formula	space group	case	theory	remark	result
TaN	P-6m2, #187	interstitial Fe (Fe_i) diffusion	optB86b-vdW on r2SCAN geometries	not checked against measurements; a lower path may be missing	barrier to migration parallel to the (001) plane 3.88 eV; upper-bound activation energy for migration in three dimensions 4.06 eV; formation energy of the highest transition state for Fe migration, referenced to bulk Fe 10.62 eV
amorphous Ga-Zn mixed oxide with a molar Ga-to-Zn ratio of 2:1	-	mean spectrum of 8 random O atoms, undefected host, quenched structure no. 2, broadening width 1 eV, energies corrected to reproduce the experimental peak in ZnO	LAK with a full core hole on r2SCAN geometries	not checked against measurements; a learned potential made the glass	O K-edge peak absorption cross section (single peak) 1.07 Mb
In-Ga-Zn oxide (amorphous, 1:3:2 metal atomic ratio)	-	Zn atom (bonded to 4 O; to 5 O without the defect; 2.38 Å from the defect) at an O vacancy (charge +2; the missing O was bonded to 1 In, 2 Ga and 1 Zn; nearest metals In at 2.0 Å, Ga at 2.3 Å, Zn at 2.4 Å, Ga at 2.4 Å and In at 2.7 Å)	DFT (r2SCAN)	such values missed their lab check; a learned potential made the glass; includes a lasting rearrangement of the glass	C_Q(⁶⁷Zn) 28.1 MHz; quadrupole asymmetry parameter η 0.39
O DB with two Hf back bonds near the amorphous HfO2/monolayer MoS2 interface	-	1.5 Å into the amorphous HfO2 from interface 2, total charge 0, reaction: O-H + H′2 → O-H′ + HH′	r2SCAN+rVV10 + transition-state theory with a kT/h prefactor	one path at one site in one model; may include a change elsewhere in the stack; not checked against measurements	log10 kf (kf in s⁻¹, ZPE-corrected) at 125 °C -10.2; log10 kf (kf in s⁻¹, ZPE-corrected) at 400 °C -0.5; log10 kr (s⁻¹, ZPE-corrected, T = 125 °C) -6.3; log10 kr (s⁻¹, ZPE-corrected, T = 400 °C) 1.8
cubic CaF2	-	La–Na complex (La_Ca–Na_Ca), energetically preferred configuration in each charge state	hybrid DFT (HSE06)	the supercell may bias an open shell's anisotropy; not checked against measurements	shift of the defect formation energy on -1.5% hydrostatic volume change, q = -1, Fermi level pinned at the valence band maximum 128 meV; shift of the defect formation energy on +1.5% hydrostatic volume change, q = -1, Fermi level pinned at the valence band maximum -128 meV; formation energy relative to the unstrained crystal at -2% biaxial strain in the (001) plane, most stable orientation, defect charge -1, Fermi energy at the valence band edge 149 meV; formation energy relative to the unstrained crystal at +2% biaxial strain in the (001) plane, most stable orientation, defect charge -1, Fermi energy at the valence band edge -417 meV; change in defect formation energy at -1% strain under uniaxial stress along [110] for charge state -1, most favorable orientation, Fermi level at the VBM 18 meV; change in defect formation energy at +1% strain under uniaxial stress along [110] for charge state -1, most favorable orientation, Fermi level at the VBM -59 meV
non-crystalline Si3N4 with NH2 and NH, rearranged, then with added HF at an areal density of 3.4 nm⁻²	-	recoil ejection of Si from the surface, kick along the outward normal to the Si atom and not to its ligands, which has 3 Si-N and 1 Si-F bonds to the surface or its ligands and lies 2.02 Å below the highest atom, 1.16 nm² cell at 0 K, one trajectory after a recoil of 19.0 eV, the departing fragment being the kicked atoms with any ligands that hung on them, less any that have broken away	r2SCAN molecular dynamics	a learned potential made the glass	magnetic moment within the departing fragment's atomic spheres at 11.15 fs 0.18 μ_B; magnetic moment within the departing fragment's atomic spheres at 23.89 fs 0.48 μ_B; magnetic moment within the departing fragment's atomic spheres at 38 fs 0.45 μ_B; magnetic moment within the departing fragment's atomic spheres at 54.08 fs 0.45 μ_B; magnetic moment within the departing fragment's atomic spheres at 72.73 fs 0.35 μ_B; magnetic moment within the departing fragment's atomic spheres at 91.89 fs 0.30 μ_B
sapphire (Al2O3)	-	C–Ca complex (C_Al–Ca_Al), charge 0, atom: C with 3 O at 1.25 to 1.33 Å and 1 Ca at 2.99 Å, part of the defect	r2SCAN ΔSCF	such values missed their lab check; less sure, as charge may have moved towards the hole	C 1s binding energy minus that of carbon substituting for aluminum in charge state +1 -0.51 eV; final-state screening term in ΔEB(C 1s) relative to C_Al(q = +1) 0.06 eV
HfZrO4	Pc	W on Hf's site next to Y on Hf's site, polar orthorhombic phase, Hf and Zr in alternate (001) planes, charge -1, spin 1, about C1 symmetry, nucleus: O with 1 W at 2.04 Å, 1 Hf at 2.13 Å and 1 Zr at 2.15 Å, 2.04 Å from the atom with the most spin	r2SCAN on HSE06 geometries	in a test radical the isotropic part was over 25% off the all-electron value	¹⁷O isotropic hyperfine coupling constant -2.19 MHz; ¹⁷O anisotropic hfi parameter (A∥ − a)/2 2.07 MHz
hydroxylated m-HfO2(-111) with 2.3 terminal and 2.3 bridging OH groups per nm²	-	band of the O-H stretch of OH bonded to Hf (one mode per cell) at the reacting site before the step O-H* + Ru(EtCp)(dmpd) → O-Ru(EtCp)* + Hdmpd (dmpd = 2,4-dimethylpentadienyl), slab model with a cell area of 1.3 nm²	rev-vdW-DF2	such values missed their lab check in r2SCAN+rVV10	vibrational frequency in the harmonic approximation 3684 1/cm
gas-phase dissociative electron attachment e⁻ + WCl5(NMe3) → WCl5⁻ + NMe3	-	-	B2GP-PLYP-D3(BJ)//ωB97X-D3(BJ)	not checked against measurements	Eth (thermochemical, 0 K) -2.05 eV
a-La2Si2O7	-	reaction La-O + H2 → La-H + H-O of one molecule with one La-O bond, one representative 2.64 Å bond, the attacked lanthanum having 8 O neighbours and the leaving O having 1 Si and 3 La neighbours at 94°, 98° and 113° from the bond, at the transition state	r2SCAN+rVV10	a learned potential made the glass; other bonds change too; the attacked bond doesn't fully break	attacked-La Bader charge 2.15 e; q_Bader(leaving O) -1.46 e; QTAIM charge of the molecule's attacking H atom -0.62 e; transferred-H Bader charge 0.60 e
clean (001) surface of Si0.75Ge0.25, 2×1-reconstructed	-	band of the antisymmetric P-H stretch of PH2 bonded to Si (one mode per cell) at the reacting site after the step PH3(g) → PH2* + H* (at the two atoms of one dimer (bare Si and bare Si)), slab model with a cell area of 2.4 nm²	DFT (PBEsol)	the product may have lower forms	average length of the stretching bonds 1.440 Å